Computed values

- an isolated pair of neutral Zr atoms, lowest electronic state found: scalar-relativistic r2SCAN (remark: the basis may hold a barely bound electron too tightly) highest occupied orbital energy (0.35 Å apart) -0.53 eV
- an isolated pair of neutral Fe and Ni atoms, lowest electronic state found: scalar-relativistic r2SCAN highest occupied orbital energy (0.25 Å apart) -6.55 eV, highest occupied orbital energy (0.3 Å apart) -4.15 eV, highest occupied orbital energy (0.35 Å apart) -3.00 eV, highest occupied orbital energy (0.4 Å apart) -5.24 eV, highest occupied orbital energy (0.45 Å apart) -5.22 eV, highest occupied orbital energy (0.5 Å apart) -4.94 eV
- isolated system of one neutral titanium atom and one neutral nickel atom, energetically lowest electronic state obtained: scalar-relativistic r2SCAN highest occupied orbital energy (1.1 Å apart) -3.21 eV, highest occupied orbital energy (1.2 Å apart) -3.13 eV, highest occupied orbital energy (1.3 Å apart) -3.43 eV, highest occupied orbital energy (1.4 Å apart) -3.50 eV, highest occupied orbital energy (1.5 Å apart) -3.53 eV, highest occupied orbital energy (1.6 Å apart) -3.55 eV
- isolated system of one neutral argon atom and one neutral cadmium atom, energetically lowest electronic state obtained: scalar-relativistic r2SCAN highest occupied orbital energy (1.3 Å apart) -3.82 eV, highest occupied orbital energy (1.4 Å apart) -3.83 eV, highest occupied orbital energy (1.5 Å apart) -3.87 eV, highest occupied orbital energy (1.6 Å apart) -3.95 eV, highest occupied orbital energy (1.8 Å apart) -4.17 eV, highest occupied orbital energy (2 Å apart) -4.44 eV